Simulation summary

monoclinic zirconia, titanium on the zirconium site paired with magnesium on the zirconium site (Ti$_{\mathrm{Zr}}$–Mg$_{\mathrm{Zr}}$), charge -2, atom: O with 1 Ti at 1.80 Å, 1 Mg at 2.10 Å and 1 Zr at 2.17 Å, 1.8 Å from the defect; r2SCAN; Bader charge of O (ground state): -1.20 e; change in the Bader charge of O (from the perfect crystal): 0.10 e
bare Ir(111), O atom (in C5H7O2; bonded to C, and to Ir of the surface; O-C 1.26 Å, O-surface Ir 2.16 Å) of the adsorbed product of the step Cu(acac)2 → Cu(acac)* + acac*, coverage 0.98 per nm²; r²SCAN on r²SCAN+rVV10 geometries (remark: the product may have lower forms); Bader charge of O (ground state): -1.15 e; Bader charge of O (with the core hole, counting its charge): -0.73 e; adsorbate's gain of Bader electrons with the core hole (which overstates the charge transfer): 0.74
low quartz (silica), lithium interstitial paired with gallium on the silicon site (Li$_{\mathrm{i}}$–Ga$_{\mathrm{Si}}$), charge 0, atom: O with 1 Si at 1.60 Å, 1 Ga at 1.86 Å and 1 Li at 1.91 Å, 1.9 Å from the defect; r2SCAN; Bader charge of O (ground state): -1.52 e; change in the Bader charge of O (from the perfect crystal): 0.11 e
monoclinic hafnium oxide (P2$_{1}$/c, No. 14), titanium on the hafnium site paired with nitrogen on the oxygen site (Ti$_{\mathrm{Hf}}$–N$_{\mathrm{O}}$), charge state +3, at the O site coordinated by 3 Hf at 2.04–2.14 Å; r2SCAN; Bader charge of O (one atom 1.5 Å from the defect's centre): -0.84 e; Bader charge of O (one atom 1.9 Å from the defect's centre): -0.89 e; Bader charge of O (one atom 2.2 Å from the defect's centre): -1.32 e; Bader charge of O (one atom 2.5 Å from the defect's centre): -1.31 e; Bader charge of O (one atom 2.9 Å from the defect's centre): -1.28 e; Bader charge of Hf (one atom 2.9 Å from the defect's centre): 2.63 e
hydroxylated anatase TiO$_{2}$(001) slab with 4.7 terminally bound OH per nm² of surface, surface O atom (bonded to H, and to C of the adsorbate; accepting an H bond from O, donating an H bond to O; 1.4 Å above the adsorbate-free surface's top heavy atom) beside reacted acetone (turned into C3H7O2 (with OH from the slab, on Ti)), areal coverage of 0.78 per square nanometer; r²SCAN on r²SCAN+rVV10 geometries (remark: the real surface's full reconstruction is left out; other products may be lower); Bader charge of O (ground state): -1.23 e; Bader charge of O (with the core hole, counting its charge): -0.77 e
an extra O atom in amorphous Hf41Si11N48, in one cell, at the highest saddle of the easiest endless path, with nearby atoms Si 1.90, Hf 2.02, Hf 2.15 Å away; r2SCAN (remark: a learned potential made the glass); Bader charge of O: -1.44 e; rough partial volume of O: 8.9 Å³; largest displacement of a host atom (one of N): 0.67 Å
hafnon (hafnium silicate), vacancy on the oxygen sublattice paired with fluorine on the oxygen site (V$_{\mathrm{O}}$–F$_{\mathrm{O}}$), charge state +3; r2SCAN; Bader charge of O (one atom 3.9 Å from the defect's centre): -1.49 e; Bader charge of O (one atom 4.0 Å from the defect's centre): -1.47 e; Bader charge of Hf (one atom 4.8 Å from the defect's centre): 2.71 e
corundum (alumina), chlorine on the oxygen site paired with carbon on the aluminum site (Cl$_{\mathrm{O}}$–C$_{\mathrm{Al}}$), charge state 0; r2SCAN; Bader charge of O (one atom 1.7 Å from the defect's centre): -1.43 e; Bader charge of O (one atom 1.8 Å from the defect's centre): -1.43 e; Bader charge of O (mean over 2 atoms 2.6 Å from the defect's centre): -1.63 e; Bader charge of O (one atom 2.8 Å from the defect's centre): -1.67 e; Bader charge of O (mean over 2 atoms 2.9 Å from the defect's centre): -1.65 e; Bader charge of Al (mean over 3 atoms 2.9 Å from the defect's centre): 2.50 e